Calculated properties

Compound	Symmetry	Case	Functional	Remark	Result
Yb5Au3	I4/mcm, no. 140	neutral Au antisite on the Yb site (4-fold site), 32-site supercell	HSE	doubtful	density of states N(E) averaged over approximately EF ± 0.4 eV 0.457 states/eV per atom
Pt2In3	C2/m, no. 12	-	mTASK	-	density of states N(E) averaged over approximately EF ± 0.4 eV 0.198 states/eV per atom
MnZnF4	P21/c, no. 14	-	HSE	not the ground state	E_form -2.71 eV atom⁻¹
TlIn4I5	Immm	-	HSE	-	calculated smallest direct gap 1.968 eV
ordered Cd0.5Hg0.25Zn0.25S	Pm, no. 6	-	HSE	-	calculated largest gap near EF 1.839 eV; calculated E_LUMO − E_HOMO 1.839 eV
Nb4VRu	Cmmm, no. 65	-	r²SCAN	-	mass density 8.847 g cm⁻³; ⟨dNN⟩ 2.690 angstrom; length of lattice vector a 4.565 angstrom; unit-cell parameter b 13.49 angstrom; c-axis length 3.192 angstrom; mean Nb–neighbor distance (8 nearest neighbors) 2.789 angstrom
MnGaSi	I4/mmm	(101) surface, 8.7 Å film	HSE	-	calculated energy band gap 0.00 eV
MgZr3Pt2PdAl2	Amm2	-	optPBE-vdW	doubtful: it includes the strain energy of another functional's geometry	E_form -0.87 eV atom⁻¹
AcTlI	-	sheet	HSE	-	E_vac − E_VBM 4.07 eV
SrHfCu4Al2	P-6m2, no. 187	Zn substituting for Cu (7-fold site), sublattice concentration 1/16	SevenNet-l3i5 (machine-learned potential)	-	substitution energy E_sub -0.05 eV
Ca2Rh2Sb (010) surface	C2/c, no. 15	11.3 Å slab	HISS	-	density of states N(E) averaged over approximately EF ± 0.2 eV 0.258 states/eV per atom
Y3Pd4Ga4	C2/m, no. 12	neutral Ga antisite on the Pd site (9-fold site), supercell size: 33 atoms, reference: pure elements	HSE	doubtful: it includes the strain energy of another functional's geometry	formation energy 0.63 eV
KN2O2SF5	P21/m, no. 11	Cl substituting for S, sublattice concentration 1/4	r²SCAN+D3(BJ)	-	length of lattice vector a 5.106 angstrom; unit-cell parameter b 5.341 angstrom; c-axis length 10.96 angstrom; mean dopant-site bond length (CN = 6) 1.823 angstrom; atomic volume change ΔΩ/Ω0 3.144 %
YNi11Si	C2/m, no. 12	-	r²SCAN	-	length of lattice vector a 4.621 angstrom; unit-cell parameter b 11.50 angstrom; c-axis length 6.157 angstrom
CoPtNi3	I4mm, no. 107	-	MACE-MPA-0 (machine-learned potential)	-	elastic modulus C44 122.3 GPa; Hill-averaged Poisson ratio 0.310; polycrystalline longitudinal sound velocity 5.374 km/s; polycrystalline shear wave velocity 2.822 km/s; θD from elastic constants 408.9 K
B4PAs2Sb	Cm, no. 8	neutral P antisite on the Sb site, supercell size: 48 atoms, reference: pure elements	PBEsol+D3(BJ)	doubtful: it includes the strain energy of another functional's geometry	formation energy -1.35 eV
Zr2Co2Sn	-	(100)-oriented film, thickness: approx. 11 Å, indexing: ordered cell, substitution: Mn for outermost Co	HSE	doubtful	WF 3.93 eV
Sc6Bi2Se11S	Pm	-	PET-OMat-S (machine-learned potential)	-	E_form -1.32 eV atom⁻¹
CaSb3	C2/m, no. 12	neutral Ca antisite on the Sb site (3-fold site), 32-atom supercell, Sb-rich conditions	LDA	doubtful: it includes the strain energy of another functional's geometry	formation energy 0.79 eV
La2Hf2O5Se2 (101) surface	I4/mmm, no. 139	4.0 Å slab	N12	-	E_vac − E_VBM 4.73 eV
SiGe	Pmma	(001) surface, 16.6 Å film, hydrogen-capped	HSEsol+SOC	-	E_vac − E_VBM 4.83 eV
CuCNS	P63mc	Sn substituting for S, 1 in 8	HSE	-	calculated E_LUMO − E_HOMO 0.000 eV
CuAgCr2Sn2Se8	Imm2, no. 44	-	PBEsol+DMFT	-	long-time d-shell moment in the paramagnet (maximum over sites) 3.284 μ_B; maximum short-time (τ = 0) d-shell moment 3.496 μ_B
LiMoOsAl (110) surface	F-43m, no. 216	6.4 Å slab	HSE	-	calculated energy band gap 0.00 eV
SrAgAlGa5	P4mm, no. 99	-	HSE12s	doubtful: the cell and its end members may not have kept one structure	E_mix (ref. SrAgAl6 and SrAgGa6, both P4/mmm) 11.57 meV per atom
aluminum sulfide (Al2S3)	R-3, no. 148	Ge substituting for Al (site 2 of 3), sublattice concentration 1/16	HSE	-	substitution energy E_sub 3.30 eV
MoMn2Si	C2/m, no. 12	-	PET-OMat-S (machine-learned potential)	-	volume per atom 12.1 Å³/atom
GaAl3P3Bi	R3m, no. 160	-	GFN1-xTB (tight binding)	-	bulk modulus B 57 GPa
CsLi2H3O3	P21/m, no. 11	P substituting for O (site 2 of 3), with 8.33% phosphorus	evGW0@r²SCAN	-	calculated E_LUMO − E_HOMO 3.623 eV
ordered CuHg2AlTe0.5Se3.5	Pm, no. 6	-	PET-OMat-S (machine-learned potential)	-	VRH shear modulus G 18.42 GPa; Young's modulus E in the Hill approximation 49.03 GPa; highest Γ-point phonon frequency of the simulation cell 333.0 cm^-1; E_mix (ref. CuHg2AlTe4 and CuHg2AlSe4, both Pmn21) 7.026 meV per atom; Hill-averaged Poisson ratio 0.331; polycrystalline longitudinal sound velocity 3.369 km/s
Ti2Ni	I4/mcm, no. 140	-	HISS	-	density of states N(E) averaged over approximately EF ± 0.4 eV 0.835 states/eV per atom
MgSn3Zn2O6	Pmm2, no. 25	neutral Sn-site vacancy (site 1 of 2), supercell size: 24 atoms, reference: pure elements	rev-vdW-DF2	-	formation energy 2.56 eV